Calculated properties

| Crystal | Case | Theory | Remark | Hole injection barrier from the electrode Fermi level into the oxide valence band [eV] |
|---|---|---|---|---|
| a stack of amorphous Al2O3 between W(110) electrodes with 6.2 more O per nm² | interface 2 | LAK | one small model of the interface; the same calculation in HSE06 failed its lab check on electron barriers | 3.23 |